Relaxed structures from a DFT study of the etch step (*NH)(*O)2SiF + HF(g) + NH3(g) → (*NH)(*O)SiF2 + *OH + NH3(g) (HF breaking the Si-O back bond, with NH3 as the proton's relay; NH in place of one of the site's O neighbours) on α-cristobalite SiO2(101) with 4.9 single silanols per nm²

They can include metastable forms, forms that only their symmetry keeps from distorting, and reference structures, such as a clean host or a free molecule. Many lattices were held, and may come from another functional. Learned potentials proposed many of the starting structures, and made any amorphous part.

A slab (2 F, 20 H, 2 N, 62 O and 32 Si atoms), relaxed in r2SCAN+rVV10 with the first 40 atoms held:
118
Lattice="12.8567 0 0 -2.0524 12.6918 0 0 0 25" pbc="T T F"
H 7.08 2.814 6
H 3.353 5.987 6
H -0.375 9.16 6
H 8.755 12.333 6
H 1.73 0.184 6.474
H 10.859 3.357 6.474
H 7.132 6.53 6.474
H 3.405 9.703 6.474
O 5.86 1.102 7.332
O 2.133 4.275 7.332
O 11.262 7.448 7.332
O 7.535 10.621 7.332
Si 6.589 2.542 7.355
Si 2.862 5.715 7.355
Si -0.866 8.888 7.355
Si 8.264 12.061 7.355
Si 2.254 0.295 7.843
O 9.267 0.518 7.774
Si 11.383 3.467 7.843
O 5.539 3.691 7.774
Si 7.656 6.64 7.843
O 1.812 6.864 7.774
Si 3.929 9.813 7.843
O 10.941 10.037 7.774
O 0 2.816 7.898
O 9.129 5.989 7.898
O 5.402 9.162 7.898
O 1.675 12.335 7.898
Si 5.232 0.017 8.345
O 2.383 1.84 8.29
Si 1.505 3.19 8.345
O 11.512 5.013 8.29
Si 10.634 6.363 8.345
O 7.785 8.186 8.29
Si 6.907 9.536 8.345
O 4.058 11.358 8.29
O 7.806 2.577 8.414
O 4.078 5.75 8.414
O 0.351 8.923 8.414
O 9.481 12.096 8.414
Si 10.779 11.238 8.85
Si 9.106 1.716 8.853
O 10.407 2.674 8.867
Si 5.378 4.891 8.852
O 6.68 5.847 8.866
Si 1.651 8.064 8.858
O 2.955 9.02 8.865
O -0.773 12.192 8.866
O 5.218 0.652 9.829
O 1.547 3.902 9.786
O 10.659 7.014 9.821
O 6.927 10.171 9.828
O 5.211 4.288 10.35
O 10.56 10.668 10.342
O 8.931 1.126 10.357
O 1.462 7.494 10.357
O 0.223 2.195 11.216
Si 0.918 3.655 11.24
Si 4.624 0.447 11.314
O 9.139 5.454 11.277
Si 9.992 6.831 11.272
O 5.515 8.524 11.309
Si 6.279 9.945 11.284
O 1.828 11.715 11.415
O -0.158 4.808 11.587
O 9.024 8.076 11.603
O 5.245 11.15 11.596
O 3.618 1.659 11.672
Si 9.519 1.407 11.844
Si -1.73 10.882 11.846
Si 5.709 4.525 11.871
Si 1.956 7.702 11.892
O -0.285 10.196 11.988
O 11.003 0.823 12.086
O 9.621 3.002 12.092
O 3.426 7.063 12.096
O 7.175 3.893 12.158
O 5.822 6.088 12.219
O -1.549 12.449 12.192
O 5.884 0.532 12.342
Si 12.563 1.149 12.344
O 2.111 3.749 12.324
O 2.078 9.256 12.289
Si 8.725 4.317 12.352
O 11.155 6.802 12.398
Si 4.962 7.45 12.399
O 7.452 10.029 12.397
Si 1.214 10.618 12.456
Si -0.38 5.931 12.739
Si 5.096 12.297 12.717
Si 3.348 2.816 12.782
O 0.903 6.904 12.837
Si 8.788 9.191 12.757
O 10.062 10.18 12.85
O 4.697 3.74 12.88
N 8.512 0.599 12.979
H 9.081 0.231 13.738
O -0.067 1.808 13.814
O 8.959 4.843 13.875
O 5.111 8.025 13.902
O 1.179 11.157 13.959
H 0.852 1.81 14.137
H 9.887 4.907 14.149
O -0.76 5.199 14.148
F 4.842 11.607 14.12
O 2.906 2.21 14.206
H 5.998 8.221 14.226
O 8.437 8.5 14.186
H 7.17 1.803 14.334
H 5.935 2.894 14.322
H 1.773 11.835 14.349
H -0.31 4.371 14.352
H 9.023 7.816 14.523
H 3.479 1.486 14.606
N 6.352 2.129 14.858
F 4.535 0.498 15.036
H 5.548 1.299 14.965
H 6.649 2.477 15.764

A slab (2 F, 20 H, 2 N, 62 O and 32 Si atoms), relaxed in r2SCAN+rVV10 with the first 40 atoms held:
118
Lattice="12.8567 0 0 -2.0524 12.6918 0 0 0 25" pbc="T T F"
H 7.08 2.814 6
H 3.353 5.987 6
H -0.375 9.16 6
H 8.755 12.333 6
H 1.73 0.184 6.474
H 10.859 3.357 6.474
H 7.132 6.53 6.474
H 3.405 9.703 6.474
O 5.86 1.102 7.332
O 2.133 4.275 7.332
O 11.262 7.448 7.332
O 7.535 10.621 7.332
Si 6.589 2.542 7.355
Si 2.862 5.715 7.355
Si -0.866 8.888 7.355
Si 8.264 12.061 7.355
Si 2.254 0.295 7.843
O 9.267 0.518 7.774
Si 11.383 3.467 7.843
O 5.539 3.691 7.774
Si 7.656 6.64 7.843
O 1.812 6.864 7.774
Si 3.929 9.813 7.843
O 10.941 10.037 7.774
O 0 2.816 7.898
O 9.129 5.989 7.898
O 5.402 9.162 7.898
O 1.675 12.335 7.898
Si 5.232 0.017 8.345
O 2.383 1.84 8.29
Si 1.505 3.19 8.345
O 11.512 5.013 8.29
Si 10.634 6.363 8.345
O 7.785 8.186 8.29
Si 6.907 9.536 8.345
O 4.058 11.358 8.29
O 7.806 2.577 8.414
O 4.078 5.75 8.414
O 0.351 8.923 8.414
O 9.481 12.096 8.414
Si 10.773 11.237 8.847
Si 9.107 1.718 8.855
O 10.409 2.674 8.866
Si 5.378 4.891 8.856
O 6.679 5.85 8.864
Si 1.65 8.064 8.854
O 2.953 9.022 8.868
O -0.772 12.183 8.869
O 5.22 0.614 9.848
O 1.568 3.877 9.8
O 10.69 7.034 9.808
O 6.925 10.168 9.83
O 10.485 10.668 10.329
O 8.942 1.147 10.365
O 5.209 4.31 10.357
O 1.463 7.481 10.35
O 0.298 2.115 11.213
O 9.201 5.383 11.174
Si 10.015 6.778 11.242
Si 4.601 0.404 11.325
Si 0.96 3.591 11.259
O 5.489 8.527 11.296
Si 6.284 9.936 11.287
O 1.75 11.692 11.396
O -0.139 4.727 11.606
O 9.007 7.986 11.591
O 5.275 11.154 11.621
O 3.619 1.632 11.683
Si 11.071 10.815 11.827
Si 9.536 1.414 11.854
Si 5.722 4.521 11.883
Si 1.943 7.668 11.885
O -0.341 10.102 11.861
O 11.024 0.821 12.055
O 7.205 3.914 12.1
O 3.422 7.061 12.113
O 9.656 3 12.168
O 5.827 6.093 12.248
O -1.569 12.364 12.236
Si 12.584 1.097 12.341
Si 8.746 4.324 12.317
O 2.039 9.225 12.304
O 5.81 0.421 12.404
O 2.128 3.69 12.367
O 11.172 6.744 12.373
Si 4.96 7.448 12.392
O 7.457 9.961 12.401
Si 1.123 10.562 12.377
Si -0.373 5.868 12.733
Si 5.111 12.312 12.733
Si 3.401 2.786 12.812
O 0.904 6.856 12.831
Si 8.772 9.088 12.754
O 10.048 10.078 12.849
N 8.506 0.617 12.947
O 4.709 3.74 12.869
O -0.046 1.768 13.809
O 8.976 5.005 13.785
H 8.84 0.636 13.904
O 5.118 8.075 13.89
O 1.022 11.038 13.909
H 0.873 1.779 14.129
H 9.892 4.98 14.104
O 2.976 2.16 14.235
O -0.743 5.158 14.156
H 6.03 8.186 14.191
O 8.428 8.345 14.163
F 4.921 11.592 14.151
H -0.355 4.289 14.319
H 8.738 7.436 14.262
H 1.397 11.879 14.289
H 3.523 1.456 14.67
F 4.236 0.145 15.234
H 3.851 10.391 15.337
H 2.226 10.075 15.372
H 2.709 11.67 15.677
N 2.982 10.586 15.833
H 3.061 10.315 16.807

A slab (2 F, 20 H, 2 N, 62 O and 32 Si atoms), relaxed in r2SCAN+rVV10 with the first 40 atoms held:
118
Lattice="12.8567 0 0 -2.0524 12.6918 0 0 0 25" pbc="T T F"
H 7.08 2.814 6
H 3.353 5.987 6
H -0.375 9.16 6
H 8.755 12.333 6
H 1.73 0.184 6.474
H 10.859 3.357 6.474
H 7.132 6.53 6.474
H 3.405 9.703 6.474
O 5.86 1.102 7.332
O 2.133 4.275 7.332
O 11.262 7.448 7.332
O 7.535 10.621 7.332
Si 6.589 2.542 7.355
Si 2.862 5.715 7.355
Si -0.866 8.888 7.355
Si 8.264 12.061 7.355
Si 2.254 0.295 7.843
O 9.267 0.518 7.774
Si 11.383 3.467 7.843
O 5.539 3.691 7.774
Si 7.656 6.64 7.843
O 1.812 6.864 7.774
Si 3.929 9.813 7.843
O 10.941 10.037 7.774
O 0 2.816 7.898
O 9.129 5.989 7.898
O 5.402 9.162 7.898
O 1.675 12.335 7.898
Si 5.232 0.017 8.345
O 2.383 1.84 8.29
Si 1.505 3.19 8.345
O 11.512 5.013 8.29
Si 10.634 6.363 8.345
O 7.785 8.186 8.29
Si 6.907 9.536 8.345
O 4.058 11.358 8.29
O 7.806 2.577 8.414
O 4.078 5.75 8.414
O 0.351 8.923 8.414
O 9.481 12.096 8.414
Si 5.371 4.891 8.848
Si 10.781 11.239 8.85
Si 9.105 1.72 8.858
O 10.409 2.674 8.868
O 6.681 5.84 8.868
Si 1.651 8.064 8.854
O 2.956 9.02 8.864
O -0.772 12.192 8.866
O 5.234 0.648 9.83
O 1.546 3.901 9.786
O 10.685 6.982 9.835
O 6.95 10.149 9.84
O 5.134 4.298 10.336
O 1.454 7.485 10.344
O 10.569 10.671 10.346
O 8.929 1.166 10.378
O 0.272 2.156 11.211
Si 0.949 3.626 11.249
Si 4.653 0.402 11.314
O 9.184 5.402 11.304
Si 10.057 6.767 11.298
O 5.574 8.433 11.281
Si 6.319 9.863 11.294
O 1.861 11.668 11.383
O -0.138 4.754 11.632
O 9.072 8.009 11.617
O 5.273 11.048 11.637
O 3.642 1.598 11.7
Si 5.701 4.467 11.837
Si -1.699 10.869 11.844
Si 9.52 1.392 11.874
Si 1.981 7.675 11.867
O 7.168 3.797 11.955
O 3.449 7.009 12.016
O -0.256 10.176 11.971
O 11.018 0.82 12.056
O -1.538 12.43 12.223
O 5.919 0.456 12.337
Si 12.575 1.135 12.341
O 9.591 2.966 12.255
O 2.161 3.712 12.308
Si 8.665 4.283 12.348
O 5.846 6.016 12.259
O 2.122 9.226 12.272
O 11.206 6.729 12.429
Si 4.974 7.382 12.369
O 7.479 9.9 12.43
Si 1.25 10.583 12.437
Si 5.12 12.22 12.732
Si 3.373 2.767 12.794
Si -0.308 5.882 12.794
O 0.942 6.9 12.828
Si 8.862 9.124 12.765
O 4.736 3.674 12.882
O 10.1 10.154 12.852
N 8.541 0.514 12.981
H 9.117 0.152 13.737
O -0.099 1.811 13.809
O 8.712 4.816 13.882
O 5.048 7.989 13.866
O 1.214 11.128 13.936
H 8.647 5.762 14.05
H 0.813 1.862 14.148
F 4.861 11.549 14.145
O 2.92 2.18 14.221
O -0.457 5.197 14.248
H 5.895 8.275 14.22
O 8.652 8.374 14.203
H 7.201 1.736 14.334
H 5.965 2.831 14.292
H -0.625 4.248 14.279
H 1.804 11.805 14.334
H 3.483 1.451 14.619
N 6.38 2.075 14.844
H 9.326 8.521 14.872
F 4.558 0.452 15.036
H 5.572 1.25 14.96
H 6.671 2.442 15.745
